{"compound": "slab model of the orthorhombic Pbcn ZrO2 (111) surface (free-standing, 2 cation layers)", "system": "indexed on a 5.0 × 5.6 × 5.2 Å cell, bare", "method": "r2SCAN+rVV10", "remark": "not checked against measurements; the Pbcn crystal isn't quite a minimum; it may have no barrier to the lower form; only metastable; the k-mesh can miss a band edge", "χ (bulk CBM, two-surface average) [eV]": 2.14}
{"compound": "unsupported 6-cation-layer (011) slab cleaved from ferroelectric o-Hf0.5Zr0.5O2 (Pca21)", "system": "polar axis c, Hf and Zr in alternate planes, 1×2 cell, with 1 × (O²⁻ added on the positive face and O²⁻ taken off on the negative face) per 75 Å² cell", "method": "HSE06 on r2SCAN+rVV10 geometries", "remark": "not checked against measurements; the k-mesh can miss a band edge", "χ (bulk CBM, P⁺ surface) [eV]": 1.40, "electron affinity from the bulk CBM at the negative polar surface [eV]": 1.08}
{"compound": "freestanding (111)-oriented monoclinic HfO2 (P21/c) thin film with a thickness of 3 cation layers", "system": "with 4 × (O replaced by 2 F) on each face per 49 Å² cell", "method": "r2SCAN+rVV10", "remark": "not checked against measurements; the k-mesh can miss a band edge", "χ (bulk CBM, two-surface average) [eV]": 5.19}
{"compound": "a free-standing (001) film of 7 cation layers cut from α-PbO2-type (Pbcn) TiO2", "system": "indexed on a 4.5 × 5.5 × 4.9 Å cell, bare", "method": "one-shot HSE06 on r2SCAN+rVV10 orbitals and geometries", "remark": "not checked against measurements; one-shot gaps come out too wide in this compound; the k-mesh can miss a band edge", "χ (bulk CBM, two-surface average) [eV]": 3.49}
{"compound": "unsupported monoclinic θ-Al2O3(100) film (C2/m, 6 cation layers)", "system": "indexed on a 11.8 × 2.9 × 5.6 Å cell, 2×1 cell, with 1 H2O taken up on each face per 33 Å² cell", "method": "one-shot HSE06 on r2SCAN+rVV10 orbitals and geometries", "remark": "not checked against measurements; sensitive to the arrangement of H; the k-mesh can miss a band edge", "χ (bulk CBM, two-surface average) [eV]": 0.04}
{"compound": "unsupported 4-cation-layer slab model of the rutile (P42/mnm) SnO2 (110) surface", "system": "bare", "method": "one-shot HSE06 on r2SCAN+rVV10 orbitals and geometries", "remark": "not checked against measurements; a one-shot gap may be too wide; the k-mesh can miss a band edge", "χ (bulk CBM, two-surface average) [eV]": 6.32}
{"compound": "unsupported w-ZnO(11-20) film (P6_3mc, 10 cation layers)", "system": "with 1 H2O taken up on each face per 29 Å² cell", "method": "r2SCAN+rVV10", "remark": "not checked against measurements; sensitive to the arrangement of H; the k-mesh can miss a band edge", "χ (bulk CBM, two-surface average) [eV]": 5.16}